We ran HSE06 on a nearest-neighbor V_Si–V_Si pair in diamond cubic Si in Fd-3m (charge +1, spin 1/2, about C2h symmetry, nucleus: Si with 3 Si at 2.33 to 2.34 Å, with the most spin, mean of 2 alike) (remark: the ground state is unsure; not the lowest state that a search found) and found that its atomic spin population (Voronoi partitioning) is 0.349 electrons, its atomic s spin population ρ_s (PAW sphere) is 0.022 electrons, its net p-electron spin within the atom's projector augmented-wave sphere is 0.113 electrons and its integrated d spin density inside the atomic PAW sphere is -0.001 electrons.